Formula	Space group	System	Theory	Remark	Result
an adlayer of CH2CHCH2 on Al-terminated Ni2Al3(10-11)	-	1.21 nm² cell	r²SCAN+rVV10//rev-vdW-DF2	not checked against measurements	mean reaction energy per adsorbate for forming the adlayer from CH4(g) and H2(g), at 0.8 nm⁻² 1.92 eV; mean reaction energy per adsorbate for forming the adlayer from CH4(g) and H2(g), at 1.7 nm⁻² 2.01 eV; mean reaction energy per adsorbate for forming the adlayer from CH4(g) and H2(g), at 2.5 nm⁻² 2.08 eV; mean reaction energy per adsorbate for forming the adlayer from CH4(g) and H2(g), at 3.3 nm⁻² 2.27 eV; mean reaction energy per adsorbate for forming the adlayer from CH4(g) and H2(g), at 4.1 nm⁻² 2.48 eV; mean reaction energy per adsorbate for forming the adlayer from CH4(g) and H2(g), at 5.0 nm⁻² 2.69 eV
Cu	Fm-3m	iodine atoms randomly occupying copper lattice sites, 5.8 defects per 100 lattice sites	PBEsol	the lattice partly rebuilt itself on relaxing; a cell changed shape, which a film might not allow; not fully relaxed	DOS at EF 0.29 states/(eV atom)
monoclinic HfO2	-	(In_Hf + Cu_i) complex, charge -1, spin 1/2, about C1 symmetry, nucleus: Hf with 7 O at 2.04 to 2.28 Å, 4.36 Å from the atom with the most spin	HSE06	hardly checked against measurements for such a metal; this charge is never the stable one; the orbital term is left out, and may be large; the isotropic part lacks core polarization	hafnium-177 hyperfine interaction tensor eigenvalue closest to zero 38.0 MHz; ¹⁷⁷Hf A-tensor eigenvalue of intermediate magnitude 38.7 MHz; hafnium-177 hyperfine interaction tensor eigenvalue farthest from zero 41.8 MHz
one hafnium atom on free-standing monolayer 1H-MoTe2 with one molybdenum vacancy	-	as adsorbed, periodic sheet model with 62 atoms	HSE06+rVV10 on r²SCAN+rVV10 geometries	the spin state depends on the k-mesh	top filled electronic level, measured from the vacuum level on the side where the atom sits -5.30 eV; LUMO energy relative to the vacuum level on the atom's side -4.61 eV
two-layer MgBr2 slab with parallel orientation and AbC-AbC stacking order	-	site order: bottom to top, uppercase = anion	HSE06 on r²SCAN+rVV10 geometries	not checked against measurements	calculated bandgap energy 5.92 eV
w-AlN	-	(Sc_Al + N_i) complex, charge +1, spin 1, about Cs symmetry, nucleus: Sc with 6 N at 2.02 to 2.55 Å, part of the defect, 2.14 Å from the atom with the most spin	PBEsol on HSE06 geometries	not checked against measurements	e²qQ/h of ⁴⁵Sc -40.4 MHz
Al3Ti	I4/mmm	anti-site disordering, D0₂₂, long-range order parameter S = 0.75 (S = 1 fully ordered, S = 0 random), ferromagnetic starting moments	PBEsol	relaxed without spin	shortest Ti–Ti distance 2.73 Å; shortest Ti–Al distance 2.64 Å; shortest Al–Al distance 2.68 Å
indium zinc oxide (amorphous, 1 In per 3 Zn)	-	Zn atom (bonded to 4 O at 1.93 to 2.05 Å), melt-quench model no. 5, without defects	LAK on r²SCAN geometries	such values missed their lab check; a learned potential made the glass; the sign means little, as η is near 1	QCC C_Q for Zn-67 21.4 MHz
beta-Ga2O3	-	As_Ga, 6-fold O-coordinated Ga site, mean distance 2.00 Å, total magnetic moment 1 μB for q = +1 and 0 μB for q = 0, metastable configuration for q = +1	HISS	one charge is never the lowest (negative U)	mass-weighted displacement ΔQ between charge states +1 and 0 3.13 amu^½ Å; maximum ionic displacement between the +1 and 0 charge states 0.29 Å
cubic BN (F-43m) doped with Se on 3.12% of the N sites (2.7×10²¹ cm⁻³)	-	regularly spaced neutral dopants, constrained to the pristine r2SCAN cell, no SO coupling	HSE06 on r²SCAN geometries	not checked against measurements	number of delocalised electrons contributed per dopant 1; calculated band gap Eg of the undoped host 5.785 eV
W(110)-(2×1)-O (θ = 1/2, 3-fold hollow sites)	-	surface W atom (bonded to 2 O, H and 10 W; 1.2 Å below the adsorbate-free surface's top heavy atom) beside the adsorbed product of the step H2O → OH* + H* (H2O dissociates at a bond to H), adsorbed at a surface density of 0.88 × 10¹⁴ per cm²	RPBE ΔSCF on r²SCAN+rVV10 geometries	its lab check passed, but had no case like this; the product may have lower forms	W 4f7/2 BE (vs. EF, one-point calibration to experiment) 31.73 eV; ΔBE(W 4f7/2) vs. the substrate peak 0.34 eV
Ge at the Σ13 (31-40)[0001] symmetric tilt grain boundary in hcp Ru	-	solute coverage of one atom per 0.83 nm²	r2SCAN	not checked against measurements; the host has moments that may be an artifact	free surface segregation energy E_seg (bulk Ru substitutional reference, most stable site on either fracture surface, exothermic negative) -2.43 eV
a-Si2N2O (1.7 NH2 nm⁻², 3.4 OH nm⁻², 3.4 NH nm⁻²)	-	etch step (*N)(*O)2SiF + H2O(g) → (*N)(*O)SiF(OH) + *OH (H2O breaking the Si-O back bond), initial Si coordination: F 1.59, O 1.62, O 1.62, N 1.70 Å, 1.62 Å bond broken, cell area 1.18 nm²	HSE06-D3(BJ)//r²SCAN+rVV10	not checked against measurements; its edge-sharing tetrahedra may be unusually reactive; one patch of a glass that a learned potential made; one site of one small amorphous model; the surface is metastable, as it has a lower form	reaction energy from separated reactants to product -0.12 eV
Au on Si's site with added H near the interface of SiO2 on Si(001)	-	3.6 Å into the Si from interface 1	HISS	one site in one model; shallow levels aren't counted	ground-state charge state in the p-type limit (EF at the Si VBM) 1 e; stable charge state with the Fermi level at the conduction band minimum of Si -1 e
reaction Ni(iPr-amd)2* + H* → Ni(iPr-amd)* + HiPr-amd* on Si-terminated NiSi2(111)	-	HiPr-amd: N,N'-diisopropylacetamidine, iPr-amd: N,N'-diisopropylacetamidinate	rev-vdW-DF2	this method puts whole depositions too far uphill	reaction energy for separately adsorbed reactants and products -1.70 eV
OH* → H* + O* on Hf/N-terminated HfN(100)	-	-	optB88-vdW//rev-vdW-DF2	not checked against measurements	reaction energy for separately adsorbed reactants and products 0.02 eV
the aqueous cleavage of the Si-O bond of Si(OH)3-OSiH3 (a cluster model of SiO2) by acid hydrolysis with H3O⁺	-	4 further explicit waters, etchant at 1 mol/L, associative path	ωB97M-V/SMD//B3LYP-D4	this method missed its lab check; probably too high, as the hydronium must stay beside the bond	Gibbs free energy barrier at 25 °C (largest rise from the reactants or any preceding minimum) 83.1 kJ mol⁻¹; log10(k_Eyring/s⁻¹) per bond at 25 °C with 1 mol/L etchant -1.8; Eyring log(k2/M⁻¹ s⁻¹) per bond at 25 °C and infinite dilution -1.8
amorphous 5:1:6 indium-gallium-zinc oxide	-	O atom (bonded to 1 In, 1 Ga and 1 Zn; 2.89 Å from the defect) (the lower in coupling of 2 such) at an O vacancy (charge 0; the missing O was bonded to 4 Zn; nearest metals Zn at 1.6 Å, Zn at 1.6 Å, Zn at 1.7 Å, Zn at 2.1 Å and Ga at 3.5 Å)	r2SCAN	such values missed their lab check; a learned potential made the glass	¹⁷O C_Q 3.87 MHz; EFG asymmetry parameter η 0.49
a-InGaZnO4 surface at a coverage of 6.9 OH/nm²	-	band of the O-H stretch of hydrogen-bonded OH bonded to Si (one mode per cell) at the reacting site after the step O-SiH3* + H2O → O-SiH2(OH)* + H2 (earlier: SiH3(NiPr2) binds at O-H and loses NiPr2 as HNiPr2), cell area 1.2 nm²	rev-vdW-DF2	not checked against measurements; one small patch, and a learned potential made the glass; the product may have lower forms	IR intensity per cell from the dynamic dipole normal to the surface 25 km/mol
first-order saddle point of the gas-phase silylation reaction Al(N(CH3)2)3 + Si2H6 -> Al(N(CH3)2)2(SiH3) + SiH3N(CH3)2	-	on the singlet surface	ωB97X-D3(BJ)	-	breaking Al–N bond length 1.91 Å; bond order (Mayer) of the Al–N bond undergoing cleavage 0.68; scissile Si–Si bond length 2.56 Å; Si-Si Mayer bond order (breaking bond) 0.62; interatomic distance R(Al-Si) of the incipient bond 2.63 Å; Mayer bond order between the bond-forming Al and Si atoms 0.45
wurtzite GaN	P63mc	(Li_Ga + F_i) complex, overall spin moment 1 μB when the defect charge is 0, 0 μB when it is -1	HISS	the same atoms are lower as another defect; such values missed their lab check	classical (Franck-Condon) emission energy for radiative electron capture at charge 0 1.68 eV; vertical electron photoionization energy of the defect in charge state -1 3.45 eV; vertical emission energy for radiative hole capture at charge state -1 0.61 eV; E_opt (vertical), hole photoionization to the valence band from charge 0 2.38 eV
monoclinic O2Zr	-	(Nb_Zr + Y_Zr) complex, charge -1, spin 1/2, about C1 symmetry, nucleus: Zr with 7 O at 2.05 to 2.28 Å, 3.42 Å from the atom with the most spin	r²SCAN on HSE06 geometries	not checked against measurements	quadrupolar coupling constant of ⁹¹Zr -23.0 MHz
HfO2 in the tetragonal P42/nmc structure with Ag replacing 6.25% of the cations, charge-balanced by vacancies on 4.69% of the O sites	-	0 GPa, Hf30Ag2O61 quasirandom supercell, single configuration	HSE06	not checked against measurements; the tetragonal cell is distorted, and is tetragonal only on average	short lattice constant of the pseudocubic cell 5.099 Å; median of the three pseudocubic lattice parameters 5.102 Å; longest pseudocubic lattice parameter 5.142 Å
elementary step CH3CH(CH2)NCCH3* → CH3C(CH2)NCCH3* + H* at the Co/Si-terminated (110) surface of CoSi2	-	-	harmonic transition-state theory on optB88-vdW//rev-vdW-DF2	the same calculation in rev-vdW-DF2 missed its lab check on barriers	decadic logarithm of the forward rate coefficient in s⁻¹ at 200 °C 3.7; decadic logarithm of the forward rate coefficient in s⁻¹ at 300 °C 5.3; decadic logarithm of the forward rate coefficient in s⁻¹ at 400 °C 6.3
OH-terminated α-cristobalite SiO2(101) with 4.9 OH nm⁻² as single silanols	-	reaction O-SnCl3* + H2O → O-SnCl2(OH)* + HCl (co-reactant's ligand exchange; following O-H* + SnCl4 → O-SnCl3* + HCl; the grafted Sn is bonded to one O of the surface), 1.63 nm² supercell	transition-state theory on HSE06-D3(BJ)//r²SCAN+rVV10	r2SCAN+rVV10 missed its lab check on barriers; the products lie above the transition state	lg(r/s⁻¹) per vacant site for reaction from the gas phase at 200 °C and 1 Torr 2.2; lg(r/s⁻¹) per vacant site for reaction from the gas phase at 300 °C and 1 Torr 2.1; lg(r/s⁻¹) per vacant site for reaction from the gas phase at 400 °C and 1 Torr 2.0; log10(k/s⁻¹) from the adsorbed state at 100 °C 0.4; log10(k/s⁻¹) from the adsorbed state at 200 °C 2.9; log10(k/s⁻¹) from the adsorbed state at 300 °C 4.6
one excess Zn atom in hydrogenated a-Si with 10% H	-	charge q = 0, average of all cells	DD-PBE0 on r²SCAN geometries	not checked against measurements; a learned potential made the glass; a saddle is unconfirmed; a lower path may be missing; may be too low, as a lower state was found	overall barrier to travel 10 Å from the most stable position 1.84 eV
CaCuSn	Imm2	r2SCAN-optimized geometry with lattice parameters a < c < b	LAK + Boltzmann transport with a constant relaxation time	the same calculation in r2SCAN missed its lab check on Hall coefficients for a constant mean free path; so anisotropic that a polycrystal's value can lie far from the mean	low-field Hall coefficient R0 for H ∥ a at T = 295 K 6.91 ×10⁻¹⁰ m³/C; ordinary Hall coefficient R0 at 295 K in a weak field parallel to b (negative for electron-like carriers) 13.0 ×10⁻¹⁰ m³/C; low-field ordinary Hall coefficient RH at 295 K for B ∥ c 5.71 ×10⁻¹⁰ m³/C; direction-averaged ordinary low-field Hall coefficient RH at 295 K (negative for electrons) 8.54 ×10⁻¹⁰ m³/C
uncovered GaP (110) crystal face	-	etch step *GaCl + Cl2(g) → *GaCl-Cl + Cl (on 1 P), where Cl is shared with Ga (Cl2 splitting its Cl-Cl bond; once the site has reacted with 1 Cl2), 1.25 nm² surface cell	RPBE//r²SCAN+rVV10	not checked against measurements	pre-reaction adsorption energy (negative = favorable) -0.02 eV; reaction energy from separated reactants to product -1.24 eV
indium gallium oxide (amorphous, 1 In per 5 Ga)	-	O atom (neighbours Ga at 1.84 Å (which has 4 O), Ga at 1.85 Å (4 O), In at 2.19 Å (6 O)), undefected host, quenched structure no. 8, broadening width 1 eV, energies corrected to reproduce the experimental peak in ZnO	LAK with a full core hole on r²SCAN geometries	not checked against measurements; a learned potential made the glass	O K-edge XAS peak cross-section (1st of 2 peaks) 1.23 Mb; O K-edge XAS peak cross-section (peak 2 of 2) 0.89 Mb
thermal TiSi2 ALD on Si-terminated C49-TiSi2(021) (a < c < b) using Ti(CH3)Cl3/SiH3CH3 cycles	-	doses: 10 Pa for 2 s then 100 Pa for 10 s, with 5 s purges	a mean-field microkinetic model on optB88-vdW//rev-vdW-DF2 (worse than guessing on published processes)	this model missed its lab check; the model has no sink for the precursor's carbon, so any that stays limits growth; saturation is unsure, as dense layers rebuild the surface; no growth of TiSi2, with solid C favoured; that may be false, as this functional puts deposition too far uphill	net Si growth per cycle at 100 °C 0.00 atoms/nm²; net Ti growth per cycle at 100 °C 0.00 atoms/nm²; net Si growth per cycle at 200 °C 0.00 atoms/nm²; net Ti growth per cycle at 200 °C 0.00 atoms/nm²; net Si growth per cycle at 300 °C 0.00 atoms/nm²; net Ti growth per cycle at 300 °C 0.00 atoms/nm²
O_2Ge≡Si• near the interface of SiO2 on Ge(001)	-	1.1 Å into the amorphous SiO2 from interface 2, total charge 0, reaction: Si• + H2 → Si-H + H	LC-ωPBE	one path at one site in one model; the dangling bond's spin starts on another atom; the bonds that change differ from those named; the released atom ends up bonded, not free; the same calculation in HSE06 missed its lab check	initial-state energy, EIS, with the lone neutral dangling bond and H2 in the gas phase as the energy zero -0.25 eV; apparent activation energy relative to the separated neutral dangling bond and gas-phase H2 1.05 eV; EFS − E(DB⁰) − E(H2, gas) -0.42 eV
indium zinc oxide (amorphous, 1 In per 2 Zn)	-	O atom (bonded to 2 In and 2 Zn; to 2 In and 3 Zn without the defect; 1.97 Å from the defect) at interstitial H (charge +1; as a hydroxyl; nearest metals Zn at 2.5 Å, Zn at 2.5 Å, Zn at 2.7 Å, Zn at 2.7 Å and In at 2.8 Å)	LAK on r²SCAN geometries	such values missed their lab check; a learned potential made the glass	¹⁷O C_Q -2.01 MHz